Simulation summary

Be in 30 nm of Ga24In12N36; VASP (PBE+U); level above the valence edge: 0.6493 eV; barrier to electron capture: 0.430 eV; log10 of the SRH lifetime: -6.53 s; log10 of the internal quantum efficiency at 10 A/cm²: 1.83 %
antimony defect in GaN; VASP (HSE06 on PBE+U geometries); level above the valence edge: 1.189 eV; barrier to hole capture: 0.581 eV; log10 of the hole capture coefficient: -12.3 cm³/s; luminescence energy: 1.78 eV
lithium complexed with oxygen in Al9Ga27N36; HSE06 with charge correction, and PBE+U band edges corrected to HSE06; level above the valence edge: 1.081 eV; luminescence energy: 2.13 eV
barium defect in Al6Ga30N36; VASP (PBE+U); level above the valence edge: 1.322 eV; barrier to hole capture: 0.434 eV; DLTS peak temperature: 675 K; radiative electron capture coefficient: 0.105 10⁻¹³ cm³/s
Li–O complex in 30-nm-thick Al4Ga14In18N36; VASP (PBE+U); level above the valence edge: 0.7538 eV; barrier to electron capture: 0.0959 eV; log10 of the SRH lifetime: -8.61 s
Sr in Ga19In17N36 (700 nm thick, doping 1E17 cm-3); VASP (HSE06 on PBE+U geometries); level above the valence edge: 0.7932 eV; log10 of the SRH lifetime: -9.47 s; open-circuit voltage: 1.17 V; log10 of the dark current: -13.8 A/cm²
Ca–O in Al27Ga9N36; VASP (PBE+U); level above the valence edge: 0.5738 eV; barrier to hole capture: 0.00107 eV; log10 of the hole capture coefficient: -8.01 cm³/s; DLTS peak temperature: 309 K
calcium complexed with oxygen in Al18Ga18N36; VASP (PBE+U); level above the valence edge: 0.5234 eV; log10 of the hole capture coefficient: -6.86 cm³/s; radiative electron capture coefficient: 1.96 10⁻¹³ cm³/s
magnesium defect in Al8Ga28N36; HSE06 with charge correction, and PBE+U band edges corrected to HSE06; level above the valence edge: 0.4138 eV
20-nm-thick Be-doped Ga17In19N36; VASP (HSE06 on PBE+U geometries); level above the valence edge: 0.7980 eV; barrier to electron capture: 0.0139 eV; log10 of the SRH lifetime: -9.81 s
25-nm-thick Be-doped Ga23In13N36; VASP (PBE+U); level above the valence edge: 0.6656 eV; log10 of the SRH lifetime: -7.52 s; log10 of the internal quantum efficiency at 10 A/cm²: 0.055 %
carbon defect in Al12Ga24N36; HSE06 with charge correction, and PBE+U band edges corrected to HSE06; level above the valence edge: 1.215 eV
Ca in 8 nm of Al1Ga18In17N36; VASP (HSE06 on PBE+U geometries); level above the valence edge: 0.5350 eV; barrier to electron capture: 0.288 eV; log10 of the SRH lifetime: -6.05 s; log10 of the internal quantum efficiency at 10 A/cm²: 1.87 %
C in 10 nm of Ga21In15N36; VASP (HSE06 on PBE+U geometries); level above the valence edge: 0.7872 eV; log10 of the SRH lifetime: -6.49 s; log10 of the internal quantum efficiency at 10 A/cm²: 1.84 %
carbon defect in AlN; HSE06 with charge correction, and PBE+U band edges corrected to HSE06; level above the valence edge: 1.693 eV
magnesium defect in Al10Ga26N36; HSE06 with charge correction, and PBE+U band edges corrected to HSE06; level above the valence edge: 0.4708 eV